DFT results

1. (100) ordered Zr0.5Ti0.5O2 surface [Pmn21, #31], 3.9-Å-thick slab: GGA-PBEsol E_vac − E_VBM 7.61 eV
2. ordered LuTa0.5Nb0.5O4 [P2, #3], neutral Nb_Lu (site 2 of 2), simulation box of 24 atoms: r²SCAN mean radial shift ⟨Δr⟩ of the defect's first neighbours (negative if inward) -0.029 Å, maximum displacement of a host atom from its unrelaxed position 0.071 Å
3. beta-gallium oxide: GGA-PBEsol (remark: doubtful: it includes the strain energy of another functional's geometry) ΔE_f -1.88 eV per atom; vs lab value: formation enthalpy -1089 kJ/mol, or -2.257 eV/atom (298.15 K)
4. (110) germanium surface, d_slab = 4.1 Å, hydrogen termination: GGA-PBE electron affinity χ 3.23 eV
5. CuRu3 [Pm-3m, #221]: GGA-PBEsol DOS within ~0.2 eV of E_F 1.467 states/eV per atom, average v_F 3.174 10⁵ m/s, spin polarization near the Fermi level 10.93 %, maximum local spin moment 0.418 μB
6. ordered PbS0.5Se0.5 [R-3m, #166], neutral V_Se, simulation box of 28 atoms: GGA-PBEsol mean radial shift ⟨Δr⟩ of the defect's first neighbours (negative if inward) -0.087 Å, maximum displacement of a host atom from its unrelaxed position 0.094 Å
7. Co4SbAs3S4 [R3, #146]: GGA-PBEsol ΔE_f -0.52 eV per atom
8. zinc-blende BP [F-43m], (110) surface, 14.4 Å film: WC (remark: doubtful: it includes the strain energy of another functional's geometry) surface energy γ 2.22 J/m^2
9. (010) beta-gallium(III) selenide surface [Cc, #9], 17.5-Å-thick slab: GGA-PBE electron affinity χ 3.90 eV
10. CuPt-ordered GaAs0.5Sb0.5: GGA-PBE (remark: doubtful) DOS within ~0.2 eV of E_F 0.021 states/eV per atom
11. SnZnSSe [R3m, #160]: PET-OMAD-S (machine-learned potential) (remark: doubtful: it includes the strain energy of another functional's geometry) ΔE_f -0.45 eV per atom
12. zinc gallium selenide [I-4, #82], Ge_Ga (site 2 of 2), 10% Ge-doped, under +3% (001) epitaxial strain: GGA-PBE (remark: doubtful) total spin magnetic moment of the cell 0.250 μB, maximum local spin moment 0.030 μB
13. TiNb2MoN4 [P3m1, #156], neutral Mo_Nb (site 2 of 2), 32-atom cell, μ_i = μ_i(pure element): PET-OMat-S (machine-learned potential) defect formation energy 0.97 eV
14. low cristobalite (silica), (001) surface plane, 5.3-Å-thick slab: GGA-PBEsol surface energy γ 2.05 J/m^2; vs lab value: SiO2 (amorphous): mean surface energy 0.259 J/m² (296 K, heat of solution)
15. VCrTe3 [R-3, #148]: revPBE (remark: doubtful: it includes the strain energy of another functional's geometry) ΔE_f -0.27 eV per atom
16. ordered NbWS2.5Te1.5 [Cm, #8]: PET-OMat-S (machine-learned potential) (remark: doubtful: it includes the strain energy of another functional's geometry) mixing enthalpy with respect to Cm W4S5Te3 and Cm Nb4S5Te3 -7.427 meV atom⁻¹